PBEsol gives a sheet of Zr2Sn2S4Te3Se (remark: doubtful) a work function of 5.10 eV.
r²SCAN+D3(BJ)-ATM predicts that GeSiO4 in Cmmm has a formation energy of -2.37 eV per atom.
r2SCAN predicts that W3Al in Immm has a density of states within about 0.4 eV of the Fermi level of 0.572 states/eV per atom.
PBEsol predicts that a (11-20)-oriented Ba2AgAuBi2 surface in P-6m2 (10.0-Å-thick slab) has an ionization energy of 3.23 eV.
vdW-DF-C09 predicts that a Sn dopant on a Ti site (Sn_Ti) (site 2 of 2) in LiTi3S6 in P-3m1 (sublattice concentration 1/9) (remark: doubtful) has a density of states within about 0.4 eV of the Fermi level of 0.344 states/eV per atom.
PBE predicts that the (010) surface of monoclinic Ga2S3 in Cc (9.8 Å film) has an electron affinity of 4.43 eV.
PBEsol predicts that the neutral C vacancy (V_C) (site 1 of 2) in Ta6C2N in P312 (27-atom host supercell, chemical potentials taken from the elemental phases) has a formation energy of 2.56 eV.
PBE gives a (11-20)-oriented TaNbC2 surface in P-6m2 (9.0-Å-thick slab) (remark: doubtful: it includes the strain energy of another functional's geometry) a surface energy of 2.59 J/m².
PBE gives RuCo2Ni2 in R-3m a lattice constant a of 2.558 Å and a lattice constant c of 30.87 Å.
LDA gives a (001)-oriented PaC2 surface in I4/mmm (12.2-Å-thick slab) (remark: doubtful: it includes the strain energy of another functional's geometry) a surface energy of 1.94 J/m².
AM05 gives a Ga dopant on a Ge site (Ga_Ge) in A15 Nb3Ge (25% Ga doping) a density of states within about 0.4 eV of the Fermi level of 1.161 states/eV per atom.
r²SCAN+rVV10 predicts that a sheet of orthorhombic GeSe (number of layers: 1) (remark: doubtful: it includes the strain energy of another functional's geometry) has a formation energy of -0.08 eV per atom.
PBE+D3(BJ) gives the neutral Cs vacancy (V_Cs) in Cs2AgAlCl6 in Fm-3m (40-atom host supercell) (remark: doubtful) a net spin moment of the cell of 0.997 μB.
PBE+D3(BJ) predicts that Sb3AsP4 in P1 (remark: doubtful) has a shear modulus (Hill average) of 27.84 GPa, a Young's modulus (Hill average) of 66.19 GPa and a Poisson's ratio (Hill average) of 0.189.
PBEsol gives TaNbN in P31m a volume of 13.1 Å³ per atom.
r²SCAN+rVV10 predicts that a (001)-oriented Ti2NbN3 surface in I4/mmm (19.2-Å-thick slab) has a work function of 3.15 eV.
SevenNet-l3i5+D3(BJ) (machine-learned potential) predicts that Hg4Mg5ZnS4Te6 in Pm has a highest zone-centre vibration of the computed cell of 298.5 cm⁻¹ and an energy of mixing from Hg2Zn3S2Te3 and Hg2Mg3S2Te3 in the Cm structure of -8.099 meV/atom.
PBEsol gives a (010) film of Ta2O5 (≈13 Å thick, O → Se substitution at the outermost O sites) a mean distance to the nearest neighbour of 2.108 Å, a height between the outermost atoms of 13.69 Å and a distance from a replaced site to the nearest atom of the rest of the film of 2.558 Å.
revPBE+D3(BJ) gives a (100)-oriented θ-Al2O3 surface in C2/m (22.9-Å-thick slab) (remark: doubtful: it includes the strain energy of another functional's geometry) a surface energy of 1.20 J/m². Experimentally, Al2O3 (phase not stated) has a mean surface energy of 0.9 J/m².
r2SCAN gives a (11-20)-oriented Sc3AlN4 surface in R-3m (7.7-Å-thick slab) a theoretical smallest direct gap of 0.573 eV.
r2SCAN gives In2AlGa3Sb2As4 in C2 an electron effective mass of 0.03 electron masses.
PBEsol gives a (010)-oriented PdNiGeSi surface in P21/m (6.9-Å-thick slab) a work function of 4.67 eV.
LDA predicts that a H dopant on an O site (H_O) (next to 2 Fe) in Ba2FeTaO6 in P4/mmm (8.33% H doping) (remark: doubtful) has a net spin moment of the cell of 5.237 μB and a largest spin moment on one atom of 3.295 μB.
LDA predicts that Ba6SiGeO10 in I-42m (remark: doubtful: it includes the strain energy of another functional's geometry) has a formation energy of -3.00 eV per atom.
PBE predicts that a (010)-oriented LiTaO3 surface in Cmcm (3.8-Å-thick slab) has a work function of 5.19 eV.
r2SCAN gives a (100)-oriented Ag2CuSn surface in Pmn21 (4.7-Å-thick slab) a density of states within about 0.2 eV of the Fermi level of 0.521 states/eV per atom.
PBE predicts that a sheet of In2Ga4SeS5 has an electron affinity of 4.40 eV.
optB86b-vdW gives sidorenkite (Na3MnCPO7) an electron effective mass of 0.54 electron masses.
PBEsol predicts that LaSi2NbO8 in I-4m2 has a static dielectric constant of 17.3.
PBE predicts that a sheet of Hf2Pt2Se3STe4 has a mean distance to the nearest neighbour of 2.599 Å, a lattice constant a of 7.713 Å, a lattice constant b of 12.72 Å, a mean distance from S to its 3 nearest neighbours of 2.530 Å and a mean distance from Se to its 3 nearest neighbours of 2.635 Å.
MACE-MPA-0 (machine-learned potential) gives HfZrS4 in I-4m2 a volume of 23.7 Å³ per atom.
PBE predicts that a Pb dopant on a Nb site (Pb_Nb) in TaNbN2 in Pmma (sublattice concentration 1/8) has a lattice constant a of 5.649 Å, a lattice constant b of 3.005 Å, a lattice constant c of 5.205 Å, a mean distance from the doped site to its 6 nearest neighbours of 2.441 Å and a change in volume per atom of 2.901 %.